Simulation summary

the gas-phase unimolecular decomposition of the YCl2(SH) cation to the YCl2 cation and neutral SH was studied in ωB97M-V//ωB97X-D3(BJ) (remark: not checked against measurements), where its dissociation energy at 0 K equals 1.24 eV.
the gas-phase dissociation CoCl2(py)⁺ → CoCl2 + pyridine⁺ (py: pyridine) was studied in ωB97M-V//ωB97X-D3(BJ) (remark: not checked against measurements), where its dissociation energy at 0 K equals 1.51 eV.
Within ωB97M-V//ωB97X-D3(BJ), the gas-phase dissociation RhOCl2⁺ → RhCl2 + O⁺ (remark: not checked against measurements; a ground state's spin is unsure) is found to have a dissociation energy at 0 K of 6.27 eV.
Within ωB97M-V//ωB97X-D3(BJ), the gas-phase dissociation HfCl3(OMe)⁻ → HfCl3⁻ + OCH3 (remark: not checked against measurements) is found to have a dissociation energy at 0 K of 4.62 eV.
the gas-phase dissociation AsMe2(NCO)⁺ → AsMe(NCO)⁺ + CH3 was studied in ωB97M-V//ωB97X-D3(BJ) (remark: not checked against measurements), where its dissociation energy at 0 K equals 2.01 eV.
Within ωB97M-V//ωB97X-D3(BJ), the gas-phase dissociation Mo(EtCp)(CO)2⁺ (rearranged) → Mo(CO)2 + EtCp⁺ (remark: not checked against measurements; a ground state's spin is unsure) is found to have a dissociation energy at 0 K of 5.85 eV.
the gas-phase dissociation W(iPr)Cl5⁻ → WCl5 + iPr⁻ was studied in ωB97M-V//ωB97X-D3(BJ) (remark: not checked against measurements; far from the other functionals), where its dissociation energy at 0 K equals 4.88 eV.
Within ωB97M-V//ωB97X-D3(BJ), the gas-phase dissociation CH3CF=CH2⁺ → CH2CFCH2⁺ + H (parent molecule: 2-fluoropropene) (remark: not checked against measurements) is found to have a dissociation energy at 0 K of 2.86 eV.